Simulation summary

Be2BaN2 (I4/mcm), evaluated at temperature T = 300 K by r2SCAN => frequency below which phonons contribute 50% of κ_L in 100 nm grains 312 cm^-1, frequency below which phonons contribute 90% of κ_L in 100 nm grains 542 cm^-1
Sr2MnAsO6 (I4/m), at 300 K by r²SCAN+U => frequency below which phonons contribute 50% of κ_L in 100 nm grains 101 cm^-1, frequency below which phonons contribute 90% of κ_L in 100 nm grains 285 cm^-1
Al2BaSe2S2 (Cccm), evaluated at temperature T = 600 K by r²SCAN+rVV10 => frequency below which phonons contribute 50% of κ_L in 100 nm grains 51 cm^-1, frequency below which phonons contribute 90% of κ_L in 100 nm grains 169 cm^-1
PdGeS (Pca21), at 300 K by r2SCAN => frequency below which phonons contribute 50% of κ_L in 100 nm grains 81 cm^-1, frequency below which phonons contribute 90% of κ_L in 100 nm grains 135 cm^-1